crystal  case  theory  remark  standard Gibbs energy change at 25 °C [kJ/mol]
aqueous conversion of [VO(C2H5O7P2)(OH)(H2O)2]²⁻ (distorted octahedral, doublet, ligand bound by 2 phosphoryl O, protonated at alcohol O and phosphoryl O) to [VO(C2H4O7P2)(H2O)2]²⁻ (trigonal bipyramidal, doublet, ligand bound by 2 phosphoryl O, protonated at alcohol O)  balanced by liquid water; ligand, in any protonation state: 1-hydroxyethane-1,1-diphosphonate  PBE0-D3(BJ)/SMD//B3LYP-D4 with no outer waters  not checked against measurements  8.5
aqueous conversion of [Ru(C3H2O4)2(OH)(H2O)]²⁻ (octahedral, doublet, ligand bound by 4 carboxyl O) to [Ru(C3H2O4)2(OH)(H2O)2]²⁻ (octahedral, doublet, ligand bound by 3 carboxyl O)  balanced by liquid water; ligand, in any protonation state: malonate  PBE0-D3(BJ)/SMD//B3LYP-D4 with no outer waters  not checked against measurements  23.9
aqueous conversion of [Hf(C4H5NO4)(OH)2(H2O)3] (dodecahedral, singlet, ligand bound by 1 amine N and 2 carboxyl O) to [Hf(C4H5NO4)(OH)2(H2O)] (octahedral, singlet, ligand bound by 1 amine N and 2 carboxyl O)  balanced by liquid water; ligand, in any protonation state: iminodiacetate  LC-ωPBE-D3(BJ)/SMD//B3LYP-D4 with no outer waters  not checked against measurements  -24.4
aqueous conversion of [Ce(C2H4NO2)(H2O)6]²⁺ (dodecahedral, doublet, ligand bound by 1 O on N and 1 carbonyl O, protonated at amide N) to [Ce(C2H4NO2)(H2O)8]²⁺ (tricapped trigonal prismatic, doublet, ligand bound by 1 carbonyl O, protonated at amide N)  balanced by liquid water; ligand, in any protonation state: acetohydroxamate  PBE0-D3(BJ)/SMD//B3LYP-D4 with no outer waters  not checked against measurements  27.1
aqueous conversion of [Hf(C3H6NO3)(OH)3(H2O)] (distorted octahedral, singlet, ligand bound by 1 alcohol O and 1 carboxyl O, protonated at amine N) to [Hf(C3H5NO3)(OH)2(H2O)2] (capped octahedral, singlet, ligand bound by 1 alcohol O, 1 amine N and 1 carboxyl O)  balanced by liquid water; ligand, in any protonation state: L-serinate  ωB97M-V/SMD//B3LYP-D4 with no outer waters  not checked against measurements  -7.8
aqueous conversion of [Ge(C6H4NO2)(OH)3(H2O)] (distorted octahedral, singlet, ligand bound by 1 carboxyl O and 1 ring N) to [Ge(C6H4NO2)(OH)3] (trigonal bipyramidal, singlet, ligand bound by 1 carboxyl O and 1 ring N)  balanced by liquid water; ligand, in any protonation state: picolinate  LC-ωPBE-D3(BJ)/SMD//B3LYP-D4 with no outer waters  not checked against measurements  -16.6
aqueous conversion of [La(C3H2O4)(OH)(H2O)6] (square antiprismatic, singlet, ligand bound by 1 carboxyl O) to [La(C3H2O4)(OH)(H2O)6] (dodecahedral, singlet, ligand bound by 1 carboxyl O)  ligand, in any protonation state: malonate  ωB97M-V/SMD//B3LYP-D4 with 12 explicit outer waters and a learned potential's vibrations  not checked against measurements; unsure by about 10 kJ/mol  8.0
aqueous conversion of [V(C2H5O7P2)(OH)(H2O)3]⁻ (octahedral, triplet, ligand bound by 2 phosphoryl O, protonated at alcohol O and phosphoryl O) to [V(C2H6O7P2)(OH)2(H2O)2]⁻ (octahedral, triplet, ligand bound by 2 phosphoryl O, protonated at alcohol O and phosphoryl O ×2)  balanced by liquid water; ligand, in any protonation state: 1-hydroxyethane-1,1-diphosphonate  ωB97M-V/SMD//B3LYP-D4 with 12 explicit outer waters and a learned potential's vibrations  not checked against measurements; unsure by about 10 kJ/mol  9.0
the aqueous conversion of [Y(C2H4O7P2)(H2O)4]⁻ (capped trigonal prismatic, singlet, ligand bound by 3 phosphoryl O, protonated at alcohol O) to [Y(C2H5O7P2)(OH)(H2O)5]⁻ (square antiprismatic, singlet, ligand bound by 2 phosphoryl O, protonated at alcohol O and phosphoryl O)  balanced by liquid water; ligand, in any protonation state: 1-hydroxyethane-1,1-diphosphonate  PBE0-D3(BJ)/SMD//B3LYP-D4 with no outer waters  not checked against measurements  31.9
aqueous conversion of [As(C2H4NO2)2(OH)] (seesaw, singlet, ligand bound by 2 amine N and 1 carboxyl O) to [AsO(C2H4NO2)(C2H5NO2)] (seesaw, singlet, ligand bound by 1 amine N and 2 carboxyl O, protonated at amine N)  balanced by liquid water; ligand, in any protonation state: glycinate  r2SCAN-D4/SMD//B3LYP-D4 with no outer waters  not checked against measurements  -5.8
aqueous conversion of [Cd(C2O4)2(H2O)2]²⁻ (distorted octahedral, singlet, ligand bound by 4 carboxyl O) to [Cd(C2O4)2(H2O)3]²⁻ (octahedral, singlet, ligand bound by 3 carboxyl O)  balanced by liquid water; ligand, in any protonation state: oxalate  r2SCAN-D4/SMD//B3LYP-D4 with no outer waters  not checked against measurements  21.0
aqueous conversion of [Sc(C3H3O4)(H2O)5]²⁺ (pentagonal bipyramidal, singlet, ligand bound by 2 carboxyl O, protonated at carboxyl O) to [Sc(C3H3O4)(H2O)4]²⁺ (octahedral, singlet, ligand bound by 2 carboxyl O, protonated at carboxyl O)  balanced by liquid water; ligand, in any protonation state: malonate  PBE0-D3(BJ)/SMD//B3LYP-D4 with no outer waters  not checked against measurements  1.3
aqueous conversion of [AgBr(H2O)2] (distorted T-shaped, singlet) to [AgBr(H2O)] (linear, singlet)  balanced with H2O(l)  ωB97M-V/SMD//B3LYP-D4 with no outer waters  not checked against measurements  -3.3
aqueous conversion of [Ce(C2H3O2)3(H2O)4] (distorted tricapped trigonal prismatic, doublet, ligand bound by 5 carboxyl O) to [Ce(C2H3O2)3(H2O)5] (capped square antiprismatic, doublet, ligand bound by 4 carboxyl O)  balanced by liquid water; ligand, in any protonation state: acetate  ωB97M-V/SMD//B3LYP-D4 with no outer waters  not checked against measurements  10.4
aqueous conversion of [Fe(C2H4NO2)(OH)(H2O)3] (octahedral, quintet, ligand bound by 1 amine N and 1 carboxyl O) to [Fe(C2H4NO2)(OH)(H2O)] (tetrahedral, quintet, ligand bound by 1 amine N and 1 carboxyl O)  balanced by liquid water; ligand, in any protonation state: glycinate  r2SCAN-D4/SMD//B3LYP-D4 with no outer waters  not checked against measurements  4.9
the aqueous conversion of [Zr(C4H4O4)(OH)2(H2O)2] (octahedral, singlet, ligand bound by 2 carboxyl O) to [Zr(C4H5O4)(OH)3(H2O)2] (octahedral, singlet, ligand bound by 1 carboxyl O, protonated at carboxyl O)  balanced by liquid water; ligand, in any protonation state: succinate  ωB97M-V/SMD//B3LYP-D4 with 12 explicit outer waters and a learned potential's vibrations  not checked against measurements; unsure by about 10 kJ/mol  15.0
aqueous conversion of [Hg(C2H3O2)(OH)(H2O)2] (distorted seesaw, singlet, ligand bound by 1 carboxyl O) to [Hg(C2H3O2)(OH)] (linear, singlet, ligand bound by 1 carboxyl O)  balanced by liquid water; ligand, in any protonation state: acetate  r2SCAN-D4/SMD//B3LYP-D4 with no outer waters  not checked against measurements  -11.3
the aqueous conversion of [Bi(C6H4O7)(H2O)3]⁻ (pentagonal pyramidal, singlet, ligand bound by 1 alcohol O and 2 carboxyl O) to [Bi(C6H4O7)(H2O)4]⁻ (pentagonal bipyramidal, singlet, ligand bound by 1 alcohol O and 2 carboxyl O)  balanced by liquid water; ligand, in any protonation state: citrate  ωB97M-V/SMD//B3LYP-D4 with 12 explicit outer waters and a learned potential's vibrations  not checked against measurements; unsure by about 10 kJ/mol  10.0
the aqueous conversion of [Au(SO4)2(H2O)2]⁻ (square planar, singlet, ligand bound by 2 sulfuryl O) to [Au(HSO4)(SO4)(OH)]⁻ (square planar, singlet, ligand bound by 3 sulfuryl O, protonated at sulfuryl O)  balanced by liquid water; ligand, in any protonation state: sulfate  r2SCAN-D4/SMD//B3LYP-D4 with no outer waters  not checked against measurements  6.6
the aqueous conversion of [Zn(C2H3O2)3(H2O)3]⁻ (octahedral, singlet, ligand bound by 3 carboxyl O) to [Zn(C2H3O2)3]⁻ (octahedral, singlet, ligand bound by 6 carboxyl O)  balanced by liquid water; ligand, in any protonation state: acetate  ωB97M-V/SMD//B3LYP-D4 with no outer waters  not checked against measurements  -18.0
the aqueous conversion of [SbBr(OH)2(H2O)] (seesaw, singlet) to [SbBr(OH)2] (trigonal pyramidal, singlet)  balanced by liquid water  LC-ωPBE-D3(BJ)/SMD//B3LYP-D4 with no outer waters  not checked against measurements  -9.9
aqueous conversion of [Cd(C2H4NO2)2(H2O)2] (distorted octahedral, singlet, ligand bound by 2 amine N and 2 carboxyl O) to [Cd(C2H4NO2)2(H2O)] (trigonal bipyramidal, singlet, ligand bound by 2 amine N and 2 carboxyl O)  balanced by liquid water; ligand, in any protonation state: glycinate  r2SCAN-D4/SMD//B3LYP-D4 with no outer waters  not checked against measurements  5.0
aqueous conversion of [Ru(NO3)(OH)3(H2O)2] (octahedral, triplet, ligand bound by 1 O) to [Ru(NO3)(OH)3(H2O)] (trigonal bipyramidal, singlet, ligand bound by 1 O)  balanced by liquid water; ligand, in any protonation state: nitrate  ωB97M-V/SMD//B3LYP-D4 with no outer waters  not checked against measurements  -8.2
aqueous conversion of [Cu(NH3)(H2O)5]³⁺ (octahedral, triplet) to [Cu(NH3)(H2O)5]³⁺ (octahedral, singlet)  -  LC-ωPBE-D3(BJ)/SMD//B3LYP-D4 with no outer waters  not checked against measurements  47.7